gaseous SiH(OH)2, name: hydridodihydroxosilicon | binary-encounter-Bethe (BEB) theory on Hartree-Fock orbitals with an ωB97M-V threshold (remark: not checked against measurements) | total EI cross section (10 eV) 0.267 Å² | total EI cross section (12 eV) 0.515 Å² | total EI cross section (15 eV) 0.924 Å² | total EI cross section (20 eV) 2.19 Å² | total EI cross section (30 eV) 4.29 Å² | total EI cross section (50 eV) 6.13 Å²
gaseous Si(allyl)Me3, name: (allyl)trimethylsilane | binary-encounter-Bethe (BEB) theory on Hartree-Fock orbitals with an ωB97M-V threshold (remark: not checked against measurements) | total EI cross section (10 eV) 0.213 Å² | total EI cross section (12 eV) 0.671 Å² | total EI cross section (15 eV) 2.24 Å² | total EI cross section (20 eV) 6.64 Å² | total EI cross section (30 eV) 13.1 Å² | total EI cross section (50 eV) 18.3 Å²
gaseous CoCl2(NH3), name: amminedichlorocobalt | binary-encounter-Bethe (BEB) theory on Hartree-Fock orbitals with an ωB97M-V threshold (remark: not checked against measurements; Hartree-Fock's electronic state may differ from DFT's) | total EI cross section (10 eV) 0.0442 Å² | total EI cross section (12 eV) 0.452 Å² | total EI cross section (15 eV) 2.15 Å² | total EI cross section (20 eV) 4.77 Å² | total EI cross section (30 eV) 8.41 Å² | total EI cross section (50 eV) 11.5 Å²
gaseous SiH(SH), name: hydrido(sulfanyl)silicon | binary-encounter-Bethe (BEB) theory on Hartree-Fock orbitals with an ωB97M-V threshold (remark: not checked against measurements) | total EI cross section (10 eV) 0.206 Å² | total EI cross section (12 eV) 0.870 Å² | total EI cross section (15 eV) 2.22 Å² | total EI cross section (20 eV) 4.30 Å² | total EI cross section (30 eV) 6.73 Å² | total EI cross section (50 eV) 8.12 Å²
gaseous AlMe2Et, name: ethyldimethylaluminium | binary-encounter-Bethe (BEB) theory on Hartree-Fock orbitals with an ωB97M-V threshold (remark: not checked against measurements) | total EI cross section (10 eV) 0.124 Å² | total EI cross section (12 eV) 0.641 Å² | total EI cross section (15 eV) 1.99 Å² | total EI cross section (20 eV) 5.65 Å² | total EI cross section (30 eV) 10.6 Å² | total EI cross section (50 eV) 14.3 Å²
gaseous NI, name: nitrogen monoiodide | binary-encounter-Bethe (BEB) theory on Hartree-Fock orbitals with an ωB97M-V threshold (remark: not checked against measurements; its ionization threshold is unsure) | total EI cross section (10 eV) 0.0208 Å² | total EI cross section (12 eV) 0.523 Å² | total EI cross section (15 eV) 1.59 Å² | total EI cross section (20 eV) 3.14 Å² | total EI cross section (30 eV) 5.03 Å² | total EI cross section (50 eV) 6.32 Å²
gaseous Re(O)H, name: hydridooxorhenium | binary-encounter-Bethe (BEB) theory on Hartree-Fock orbitals with an ωB97M-V threshold (remark: not checked against measurements; Hartree-Fock's electronic state may differ from DFT's; a ground state's spin is unsure) | total EI cross section (10 eV) 0.124 Å² | total EI cross section (12 eV) 0.501 Å² | total EI cross section (15 eV) 1.27 Å² | total EI cross section (20 eV) 2.85 Å² | total EI cross section (30 eV) 4.92 Å² | total EI cross section (50 eV) 6.48 Å²
gaseous PbBr2, name: lead dibromide | binary-encounter-Bethe (BEB) theory on Hartree-Fock orbitals with an ωB97M-V threshold (remark: not checked against measurements; too low, as an outer core shell is left out) | total EI cross section (10 eV) 0.0488 Å² | total EI cross section (12 eV) 0.932 Å² | total EI cross section (15 eV) 3.44 Å² | total EI cross section (20 eV) 6.73 Å² | total EI cross section (30 eV) 10.3 Å² | total EI cross section (50 eV) 12.4 Å²
gaseous RuS, name: ruthenium monosulfide | binary-encounter-Bethe (BEB) theory on Hartree-Fock orbitals with an ωB97M-V threshold (remark: not checked against measurements; Hartree-Fock's electronic state may differ from DFT's) | total EI cross section (10 eV) 0.733 Å² | total EI cross section (12 eV) 1.96 Å² | total EI cross section (15 eV) 3.64 Å² | total EI cross section (20 eV) 5.94 Å² | total EI cross section (30 eV) 8.51 Å² | total EI cross section (50 eV) 10.1 Å²
gaseous Cu(OMe)2, name: dimethoxocopper | binary-encounter-Bethe (BEB) theory on Hartree-Fock orbitals with an ωB97M-V threshold (remark: not checked against measurements; its ionization threshold is unsure; Hartree-Fock's electronic state may differ from DFT's) | total EI cross section (10 eV) 0.105 Å² | total EI cross section (12 eV) 0.393 Å² | total EI cross section (15 eV) 1.28 Å² | total EI cross section (20 eV) 3.32 Å² | total EI cross section (30 eV) 6.84 Å² | total EI cross section (50 eV) 10.2 Å²
gaseous SiCl2(OSiH3), name: dichloro(siloxo)silicon | binary-encounter-Bethe (BEB) theory on Hartree-Fock orbitals with an ωB97M-V threshold (remark: not checked against measurements) | total EI cross section (10 eV) 0.144 Å² | total EI cross section (12 eV) 0.365 Å² | total EI cross section (15 eV) 1.51 Å² | total EI cross section (20 eV) 4.68 Å² | total EI cross section (30 eV) 9.29 Å² | total EI cross section (50 eV) 13.0 Å²
gaseous SnCl2(AsH3), name: (arsine)dichlorotin | binary-encounter-Bethe (BEB) theory on Hartree-Fock orbitals with an ωB97M-V threshold (remark: not checked against measurements) | total EI cross section (10 eV) 0.183 Å² | total EI cross section (12 eV) 0.819 Å² | total EI cross section (15 eV) 3.06 Å² | total EI cross section (20 eV) 7.12 Å² | total EI cross section (30 eV) 12.0 Å² | total EI cross section (50 eV) 15.2 Å²
gaseous [CuI]2, name: copper monoiodide dimer | binary-encounter-Bethe (BEB) theory on Hartree-Fock orbitals with an ωB97M-V threshold (remark: not checked against measurements; Hartree-Fock's electronic state may differ from DFT's) | total EI cross section (10 eV) 0.349 Å² | total EI cross section (12 eV) 1.75 Å² | total EI cross section (15 eV) 4.10 Å² | total EI cross section (20 eV) 7.51 Å² | total EI cross section (30 eV) 11.6 Å² | total EI cross section (50 eV) 14.7 Å²
gaseous Hf(OEt)4, name: tetraethoxohafnium | binary-encounter-Bethe (BEB) theory on Hartree-Fock orbitals with an ωB97M-V threshold (remark: not checked against measurements; Hartree-Fock's electronic state may differ from DFT's) | total EI cross section (10 eV) 0.114 Å² | total EI cross section (12 eV) 0.650 Å² | total EI cross section (15 eV) 2.87 Å² | total EI cross section (20 eV) 9.07 Å² | total EI cross section (30 eV) 19.1 Å² | total EI cross section (50 eV) 28.2 Å²
gaseous GeCl2(NHMe2), name: dichloro(dimethylamine)germanium | binary-encounter-Bethe (BEB) theory on Hartree-Fock orbitals with an ωB97M-V threshold (remark: not checked against measurements) | total EI cross section (10 eV) 0.227 Å² | total EI cross section (12 eV) 0.815 Å² | total EI cross section (15 eV) 2.86 Å² | total EI cross section (20 eV) 6.73 Å² | total EI cross section (30 eV) 12.3 Å² | total EI cross section (50 eV) 16.7 Å²
gaseous Mo(CO)2(PF3), name: dicarbonyl(trifluorophosphine)molybdenum | binary-encounter-Bethe (BEB) theory on Hartree-Fock orbitals with an ωB97M-V threshold (remark: not checked against measurements; Hartree-Fock's electronic state may differ from DFT's) | total EI cross section (10 eV) 0.535 Å² | total EI cross section (12 eV) 1.41 Å² | total EI cross section (15 eV) 2.57 Å² | total EI cross section (20 eV) 4.84 Å² | total EI cross section (30 eV) 9.49 Å² | total EI cross section (50 eV) 13.9 Å²
gaseous Zr(vinyl)(OMe)3, name: trimethoxo(vinyl)zirconium | binary-encounter-Bethe (BEB) theory on Hartree-Fock orbitals with an ωB97M-V threshold (remark: not checked against measurements; Hartree-Fock's electronic state may differ from DFT's) | total EI cross section (10 eV) 0.177 Å² | total EI cross section (12 eV) 0.780 Å² | total EI cross section (15 eV) 2.76 Å² | total EI cross section (20 eV) 6.93 Å² | total EI cross section (30 eV) 13.7 Å² | total EI cross section (50 eV) 19.8 Å²
gaseous SiH3(dmae), name: (2-dimethylaminoethoxy)silane | binary-encounter-Bethe (BEB) theory on Hartree-Fock orbitals with an ωB97M-V threshold (remark: not checked against measurements) | total EI cross section (10 eV) 0.195 Å² | total EI cross section (12 eV) 0.555 Å² | total EI cross section (15 eV) 1.88 Å² | total EI cross section (20 eV) 5.43 Å² | total EI cross section (30 eV) 11.3 Å² | total EI cross section (50 eV) 16.4 Å²
gaseous TaCl4(OPh), name: tetrachloro(phenoxo)tantalum | binary-encounter-Bethe (BEB) theory on Hartree-Fock orbitals with an ωB97M-V threshold (remark: not checked against measurements; Hartree-Fock's electronic state may differ from DFT's) | total EI cross section (10 eV) 0.215 Å² | total EI cross section (12 eV) 0.871 Å² | total EI cross section (15 eV) 3.12 Å² | total EI cross section (20 eV) 9.31 Å² | total EI cross section (30 eV) 18.4 Å² | total EI cross section (50 eV) 26.2 Å²
gaseous AlF, name: aluminium monofluoride | binary-encounter-Bethe (BEB) theory on Hartree-Fock orbitals with an ωB97M-V threshold (remark: not checked against measurements) | total EI cross section (10 eV) 0.0432 Å² | total EI cross section (12 eV) 0.508 Å² | total EI cross section (15 eV) 1.11 Å² | total EI cross section (20 eV) 1.96 Å² | total EI cross section (30 eV) 3.10 Å² | total EI cross section (50 eV) 3.84 Å²
gaseous Si(NHtBu)2, name: bis(tert-butylamido)silicon | binary-encounter-Bethe (BEB) theory on Hartree-Fock orbitals with an ωB97M-V threshold (remark: not checked against measurements) | total EI cross section (10 eV) 0.635 Å² | total EI cross section (12 eV) 1.54 Å² | total EI cross section (15 eV) 3.83 Å² | total EI cross section (20 eV) 9.97 Å² | total EI cross section (30 eV) 19.2 Å² | total EI cross section (50 eV) 27.0 Å²
gaseous GaCl3(PMe3), name: trichloro(trimethylphosphine)gallium | binary-encounter-Bethe (BEB) theory on Hartree-Fock orbitals with an ωB97M-V threshold (remark: not checked against measurements) | total EI cross section (10 eV) 0.00927 Å² | total EI cross section (12 eV) 0.396 Å² | total EI cross section (15 eV) 2.81 Å² | total EI cross section (20 eV) 8.03 Å² | total EI cross section (30 eV) 15.6 Å² | total EI cross section (50 eV) 21.8 Å²
gaseous IrBr4, name: iridium tetrabromide | binary-encounter-Bethe (BEB) theory on Hartree-Fock orbitals with an ωB97M-V threshold (remark: not checked against measurements; its ionization threshold is unsure; Hartree-Fock's electronic state may differ from DFT's; a ground state's spin is unsure) | total EI cross section (10 eV) 0.0653 Å² | total EI cross section (12 eV) 0.585 Å² | total EI cross section (15 eV) 3.13 Å² | total EI cross section (20 eV) 8.04 Å² | total EI cross section (30 eV) 14.1 Å² | total EI cross section (50 eV) 18.7 Å²
gaseous Nb(SH)5, name: pentakis(sulfanyl)niobium | binary-encounter-Bethe (BEB) theory on Hartree-Fock orbitals with an ωB97M-V threshold (remark: not checked against measurements; Hartree-Fock's electronic state may differ from DFT's) | total EI cross section (10 eV) 0.200 Å² | total EI cross section (12 eV) 1.36 Å² | total EI cross section (15 eV) 4.75 Å² | total EI cross section (20 eV) 10.7 Å² | total EI cross section (30 eV) 17.9 Å² | total EI cross section (50 eV) 22.8 Å²